DFT results

r2SCAN+SOC gives an Y(Zr) center in Ga3ZnZr2 [R-3m, #166] (1 in 8) a density of states within about 0.4 eV of the Fermi energy of 0.446 states/eV per atom.
PBEsol gives SnZr3 [Pmmn, #59] a density of states within about 0.4 eV of the Fermi energy of 0.928 states/eV per atom.
r2SCAN predicts that the (100) surface of Co2Ni [I4/mmm] (6.1 Å film) has a theoretical VBM–CBM gap of 0.00 eV.
HISS predicts that Zn8Ag2Ir(001) surface [Immm, #71] (11.3 Å film) has a theoretical VBM–CBM gap of 0.00 eV.
PBEsol gives an Y(Sc) center (site 4 of 4) in Al3GaSc4N8 [Cm, #8] (1 in 8) a ΔE_sub of 0.82 eV.
MS1 predicts that a Br(Cl) center in a sheet of SbSeCl (1 in 12) (remark: doubtful) has a CBM depth below vacuum of 4.42 eV.
HSE03 predicts that the (110) surface of Be2SeTe [I-42d] (7.6 Å film) has a CBM depth below vacuum of 3.32 eV.
vdW-DF2 predicts that a neutral Na vacancy (site 1 of 2) in Na2SrPbCl6 [R3] (40-atom cell, from the pure elements) (remark: doubtful: it includes the strain energy of another functional's geometry) has a formation enthalpy of 4.90 eV.
r2SCAN predicts that Bi substituting for Sb (5-fold site) in La2ZrRh4Sb3 [P-4m2] (1 in 9) has a lattice parameter along the a axis of 4.409 Å, a c-axis length of 11.22 Å, a mean distance between the dopant and its 5 nearest neighbours of 2.719 Å and a relative change in mean atomic volume of 0.678 %.
r2SCAN+rVV10 predicts that a neutral V(Te) center (site 3 of 3) in Cd2Pb4Se3Te3 [Cm, #8] (36-atom cell, from the pure elements) has a formation enthalpy of 2.19 eV.
HSE06+D3 predicts that a nanosheet of RhSbSe4 [C2/m, #12] (2 layers) has a cleavage energy of 0.28 J/m2.
r2SCANh predicts that a Ge(Ga) center in SC16 GaAs (6.25% Ge) (remark: doubtful: a hybrid seldom loses a moment, so this one has probably kept a false state from its start) has a cell spin magnetic moment of 0.000 μ_B and a largest single-site spin moment (m_max) of 0.000 μ_B.
DD-RSH-CAM gives a H(O) center in cubic Sc2O3 [Ia-3, #206] (1 in 24) a theoretical largest energy gap near the Fermi level of 4.909 eV, a theoretical energy gap between occupied and unoccupied states of 2.051 eV, a cell spin magnetic moment of 1 μ_B and a largest single-site spin moment (m_max) of 0.134 μ_B. When undoped Sc2O3 (Ia-3) is measured, the band gap is 6.0 eV (approximate).
HISS predicts that NiMoSrP2 [I-4m2, #119] has a theoretical VBM–CBM gap of 0.00 eV.
DD-r2SCANH predicts that Zn5CdS5Se [R3, #146] has a theoretical largest energy gap near the Fermi level of 3.502 eV and a theoretical energy gap between occupied and unoccupied states of 3.502 eV.
DSH gives a neutral He(i) center in Pb5Se4Te [I4/mmm, #139] (30-atom cell) a theoretical largest energy gap near the Fermi level of 0.539 eV and a theoretical energy gap between occupied and unoccupied states of 0.539 eV.